DFT results

At the HSE06 level, tetragonal chromium nitride (space group I4/m) shows a computed VBM–CBM gap of 0.00 eV. At the TASK level, trigonal Pb2CdI6 (space group P-31m) shows a harmonic mean of the directional hole effective masses of 0.875 m_e. At the MACE-MPA-0 (machine-learned potential) level, Rb3TlLa2In2O8 (space group C2/m) shows a Debye temperature from elastic constants of 280.0 K. At the N12 level, neutral aluminum on the silver site (next to 9 Ag and 3 Al) in monoclinic Ag3Al (space group C2/c) (supercell size: 32 atoms, chemical potential limit: Ag-rich) (remark: doubtful: it includes the strain energy of another functional's geometry) shows an energy of formation of 0.13 eV. According to PBEsol, germanium at the carbon position (2-fold site) in monoclinic CsC2N5 (space group C2/c) (sublattice concentration 1/8) has a substitutional energy of 3.19 eV. According to v2-sregTM, the (0001) surface of rhombohedral Ni3Se2 (space group R32) (19.0 Å film) has a work function φ of 5.26 eV. According to r²SCAN, phosphorus at the selenium position in a sheet of Mo2S2SeTe (sublattice concentration 1/6) has a total magnetic moment per cell of 1 μB and a largest local magnetic moment (spin contribution) of 0.209 μB. At the HSE06+D3 level, an isolated sheet of rhombohedral chromium disulfide (space group R3m) (1-layer) shows an E_vac − E_VBM of 6.23 eV. At the r²SCAN+rVV10 level, an isolated sheet of monoclinic Mo2SSe2Te (space group Cm) (2-layer stack) (remark: doubtful) shows an E_vac − E_VBM of 5.54 eV. According to vdW-DF3-opt1, Sn substituting for Si (10-fold site) in Ti5Si3 (space group I4/mcm) (1 in 12) has a density of states N(E) averaged over approximately EF ± 0.4 eV of 1.097 states/eV per atom. At the PBEsol level, the (010) surface of VW2Si6 (space group Immm) (7.8 Å film) shows an average nearest-neighbor distance ⟨dNN⟩ of 2.516 angstrom, a distance between the top and bottom atomic planes of the slab of 6.396 angstrom and a minimum interatomic distance of 2.474 angstrom. At the DD-RSH-CAM level, a neutral Br vacancy (next to 4 Na) in Rb2Na3Br5 (space group C2/m) (30-atom cell) (remark: doubtful: a hybrid seldom loses a moment, so this one has probably kept a false state from its start) shows a computed largest energy gap near the Fermi level of 5.231 eV, a computed gap between the highest occupied and lowest unoccupied levels of 0.000 eV, a total magnetic moment per cell of 0.000 μB and a largest local magnetic moment (spin contribution) of 0.000 μB.